Compound, Symmetry, Case, Functional, Result
orthorhombic Co3In2Ge, No. 65, -, r²SCAN+rVV10, "near-Fermi-level density of states (DOS, window half-width ≈ 0.2 eV) 0.658 states/eV per atom"
trigonal Hg2B, No. 164, -, DFT-PBEsol, "near-Fermi-level density of states (DOS, window half-width ≈ 0.2 eV) 0.355 states/eV per atom"
tetragonal TaTiPd2Cu2Al2, No. 115, -, MS-PBEl, "near-Fermi-level density of states (DOS, window half-width ≈ 0.2 eV) 0.267 states/eV per atom"
orthorhombic FeMn3B2, No. 42, -, optB88-vdW, "near-Fermi-level density of states (DOS, window half-width ≈ 0.2 eV) 0.998 states/eV per atom"
FeB-type TiSi, No. 62, -, N12-SX, "near-Fermi-level density of states (DOS, window half-width ≈ 0.2 eV) 0.153 states/eV per atom"
Zr2Ti2GeSi, P4mm, +2% biaxial strain in the (001) plane, DFT (r2SCAN), "near-Fermi-level density of states (DOS, window half-width ≈ 0.2 eV) 0.833 states/eV per atom; strain energy per atom 11.57 meV per atom; average in-plane normal stress (+ tensile, − compressive) 4.934 GPa"
Ti4CuZn, P4/mmm, -, hybrid DFT (HSE06), "near-Fermi-level density of states (DOS, window half-width ≈ 0.2 eV) 0.482 states/eV per atom"
tetragonal AuNi2Sn, No. 123, -, DFT (LDA), "near-Fermi-level density of states (DOS, window half-width ≈ 0.2 eV) 0.556 states/eV per atom; average electron speed at the Fermi level 3.921 10⁵ m/s"
Hf4SiC2As, P-6m2, -, r²SCAN+SOC, "near-Fermi-level density of states (DOS, window half-width ≈ 0.2 eV) 0.335 states/eV per atom"
hexagonal Ca2PtAuP2, No. 187, biaxially strained by +4.5% in the (001) plane, PBEsol+SOC, "near-Fermi-level density of states (DOS, window half-width ≈ 0.2 eV) 0.276 states/eV per atom"
monoclinic Ti2ZrC, No. 12, -, revTPSS, "near-Fermi-level density of states (DOS, window half-width ≈ 0.2 eV) 0.905 states/eV per atom"
cubic LaAu4Zn, No. 216, -, DFT-PBEsol, "near-Fermi-level density of states (DOS, window half-width ≈ 0.2 eV) 0.552 states/eV per atom; G_Hill 10.34 GPa; modulus of elasticity (Hill average) 30.14 GPa; C11 129.8 GPa; C12 112.3 GPa; C44 11.57 GPa"
orthorhombic Ag2In, No. 71, -, hybrid DFT (HSE06), "near-Fermi-level density of states (DOS, window half-width ≈ 0.2 eV) 0.272 states/eV per atom"
orthorhombic Ru2PtNi, No. 65, "(100) plane strained biaxially by +2.4%, remaining dimensions unchanged", DFT (LDA), "near-Fermi-level density of states (DOS, window half-width ≈ 0.2 eV) 1.573 states/eV per atom; average electron speed at the Fermi level 3.374 10⁵ m/s; strain energy per atom 32.34 meV per atom; average in-plane normal stress (+ tensile, − compressive) 15.54 GPa"
tetragonal Ru3Al5, No. 107, -, DFT-PBEsol, "near-Fermi-level density of states (DOS, window half-width ≈ 0.2 eV) 0.346 states/eV per atom; G_Hill 87.97 GPa; modulus of elasticity (Hill average) 224.9 GPa; Poisson's ratio (Hill) 0.278; longitudinal wave velocity of the polycrystalline aggregate 6.618 km/s; S-wave velocity of the polycrystalline material 3.668 km/s"
tetragonal CaCuPtSi2, No. 119, -, DFT-PBEsol, "near-Fermi-level density of states (DOS, window half-width ≈ 0.2 eV) 0.449 states/eV per atom"
tetragonal BaAuCdGe2, No. 119, -, DFT (LDA), "near-Fermi-level density of states (DOS, window half-width ≈ 0.2 eV) 0.280 states/eV per atom"
trigonal PtSeTe, No. 156, -, rVV10, "near-Fermi-level density of states (DOS, window half-width ≈ 0.2 eV) 0.357 states/eV per atom; average electron speed at the Fermi level 4.669 10⁵ m/s"
orthorhombic Hf2Ti2CN3, No. 25, -, rVV10, "near-Fermi-level density of states (DOS, window half-width ≈ 0.2 eV) 0.372 states/eV per atom"
hexagonal SrPdSb, No. 194, -, DFT (r2SCAN), "near-Fermi-level density of states (DOS, window half-width ≈ 0.2 eV) 0.739 states/eV per atom"
TaNbCo3Cu, R3m, -, r²SCAN+SOC, "near-Fermi-level density of states (DOS, window half-width ≈ 0.2 eV) 1.057 states/eV per atom"
YAuInAl4, P4/mmm, on the lattice of YRhInAl4, hybrid DFT (HSE06), "near-Fermi-level density of states (DOS, window half-width ≈ 0.2 eV) 0.240 states/eV per atom"
tetragonal TaNbNi2, No. 123, -, DFT (LDA), "near-Fermi-level density of states (DOS, window half-width ≈ 0.2 eV) 0.929 states/eV per atom; average electron speed at the Fermi level 4.011 10⁵ m/s"
cubic CaZnAgGa, No. 216, in the CaMgAgGa lattice, MS2, "near-Fermi-level density of states (DOS, window half-width ≈ 0.2 eV) 0.432 states/eV per atom; average electron speed at the Fermi level 7.921 10⁵ m/s"